Task: estimate the HSE06 on r²SCAN+rVV10 geometries result for a stack of MoSe2, MoSe2 and WSe2 (bottom to top) in AbA BcB AbA stacking (sites lettered from the bottom, anions in capitals, strained to a common lattice) (remark: not checked against measurements).
Answer: calculated band gap 1.61 eV